At the PET-MAD-S 1.6+D3(BJ) (machine-learned potential) level, La2Te2HF (P-6m2) shows a softest optical mode frequency at q = 0 (negative if unstable) of 83.42 1/cm.
At the optPBE-vdW level, Pu2O2S (P-3m1) (ε_[0001] = +0.8%, uniaxial) shows a softest optical mode frequency at q = 0 (negative if unstable) of 76.80 1/cm.
According to PET-OMat-S (machine-learned potential), Zr3Ti2Si3 (Cmcm) has a softest optical mode frequency at q = 0 (negative if unstable) of 73.72 1/cm.
According to SevenNet-l3i5 (machine-learned potential), Gd4PtHg2Ga (Pmmm) (uniaxially strained by -2.25% along [010], zero transverse strain) has a softest optical mode frequency at q = 0 (negative if unstable) of 17.24 1/cm.
At the PET-OMAD-S (machine-learned potential) level, AuCuZn4 (C2/m) shows a softest optical mode frequency at q = 0 (negative if unstable) of 86.52 1/cm.
At the PBEsol level, NbMoIr2Co4 (Amm2) shows a softest optical mode frequency at q = 0 (negative if unstable) of 110.8 1/cm.
At the LDA level, KSrAs (P4/nmm) shows a softest optical mode frequency at q = 0 (negative if unstable) of 19.34 1/cm.
At the PBEsol level, ordered LaRh2Ga0.5Al1.5 (P-4m2) shows a softest optical mode frequency at q = 0 (negative if unstable) of 47.85 1/cm.
At the SevenNet-0 (machine-learned potential) level, ZrGa12 (Fm-3m) shows a softest optical mode frequency at q = 0 (negative if unstable) of -110.2 1/cm.
According to r2SCAN, RbHSe (P21/m) has a softest optical mode frequency at q = 0 (negative if unstable) of 29.55 1/cm.
At the LDA level, AgW3 (Fm-3m) shows a softest optical mode frequency at q = 0 (negative if unstable) of 96.63 1/cm.
At the MACE-MPA-0 (machine-learned potential) level, Co3AgCu2 (P3m1) shows a softest optical mode frequency at q = 0 (negative if unstable) of 51.83 1/cm.
At the rVV10 level, C22H15F2O6P (P1) shows a softest optical mode frequency at q = 0 (negative if unstable) of 22.39 1/cm.
According to r²SCAN+D3(BJ), CS2 (P4_2/mnm) has a softest optical mode frequency at q = 0 (negative if unstable) of 53.75 1/cm.
According to r2SCAN, Ir2CuAl (P4/mmm) has a softest optical mode frequency at q = 0 (negative if unstable) of 77.19 1/cm.
According to PET-OMAD-S (machine-learned potential), Ta5Pt (C2/m) has a softest optical mode frequency at q = 0 (negative if unstable) of 91.67 1/cm.
According to MACE-MPA-0 (machine-learned potential), Co2Ag3Cu2 (C2/m) has a softest optical mode frequency at q = 0 (negative if unstable) of 93.92 1/cm.
According to PET-MAD-S 1.6 (machine-learned potential), Ga4AlSb2As3 (Imm2) has a softest optical mode frequency at q = 0 (negative if unstable) of 51.85 1/cm.
At the PBEsol level, NiCr2TiO6 (R3) shows a softest optical mode frequency at q = 0 (negative if unstable) of 203.3 1/cm.
At the rigid-ion Morse (force field) level, CaZrO3 (R-3c) shows a softest optical mode frequency at q = 0 (negative if unstable) of -102.5 1/cm.
According to PET-MAD-S 1.6 (machine-learned potential), CaCu4P2 (R-3m) has a softest optical mode frequency at q = 0 (negative if unstable) of 83.52 1/cm.
According to PET-MAD-S 1.6 (machine-learned potential), Cd3PbSe4 (Pm-3m) has a softest optical mode frequency at q = 0 (negative if unstable) of 35.61 1/cm.
At the PET-OMat-S (machine-learned potential) level, Ni5Sn (Cmmm) shows a softest optical mode frequency at q = 0 (negative if unstable) of 132.3 1/cm.
According to MACE-MPA-0 (machine-learned potential), CrPtF6 (P-31c) has a softest optical mode frequency at q = 0 (negative if unstable) of -194.5 1/cm.